Simulation summary

reduced-density amorphous InGaZnO4 (ρ = 5.24 g cm⁻³), O atom (bonded to 1 In and 2 Zn at 1.87 to 2.00 Å), quenched, defect-free, sample ID 3 by LAK on r2SCAN geometries (remark: such values missed their lab check; a learned potential made the glass) => ¹⁷O C_Q 4.61 MHz